Calculations on an O atom (bonded to 3 In and 1 Ga; 2.99 Å from the defect) at an O vacancy holding two H (charge 0; as two H on metals; the missing O was bonded to 2 In and 2 Ga; nearest metals Ga at 1.8 Å, In at 2.3 Å, Ga at 2.5 Å, In at 2.6 Å and Ga at 3.5 Å) in a-InGaO (In:Ga = 3:1) with DFT-r2SCAN (remark: such values missed their lab check; a learned potential made the glass) yield a C_Q (e²qQ/h) of ¹⁷O of -3.14 MHz and an electric field gradient asymmetry parameter of 0.82.

With r²SCAN+rVV10, we obtain for a tungsten vacancy near the interface of h-BN on monolayer WSe₂ (3.2 Å into the monolayer WSe2 from interface 2, at a site bonded to 6 Se, Fermi level at the VBM of monolayer WSe2, against bcc W) (remark: one site in one model; includes a wider rearrangement of the stack; not converged with the cell's size; not checked against measurements) a defect formation energy E_f for q = +1 of 5.78 eV and a defect formation energy E_f for q = 0 of 5.56 eV.

With r²SCAN on r²SCAN+rVV10 geometries, we obtain for one triplet O2 molecule in amorphous Ta3N5 (at one cell's lowest site, centred 2.54 Å from the nearest atom of the undisturbed glass, closest contact O to Ta 2.36 Å) (remark: not checked against measurements; a learned potential made the glass; bonds of the glass change; the search can miss sites where the gas takes an electron or reacts; for the intact gas, which may also react with the glass; the gas is partly an ion, which semilocal DFT favours; some of the gas's spin passes to the glass) a ΔE_sol (free gas → dissolved state, negative if exothermic) of 0.97 eV.

With r²SCAN+rVV10, we obtain for polar orthorhombic (Pca21) ZrO2 with Zn on 3.12% of the cation sites and compensating vacancies on 1.56% of the O sites (clamped to the polar phase's (001) plane at +2% biaxial strain, in its own lowest orientation, one quasi-random Zr31ZnO63 cell) a mean atomic charge of Zn from Bader analysis of 1.36 e, a mean atomic charge of Zr from Bader analysis of 2.69 e and a mean atomic charge of O from Bader analysis of -1.34 e.